With r²SCAN+D3(BJ), we obtain for MoNbS4 (space group Cm) a formation enthalpy of -1.16 eV atom⁻¹.

Calculations on Rh3CoY2B4C2 (space group C222) with r²SCAN yield a volume of 11.9 Å³ per atom.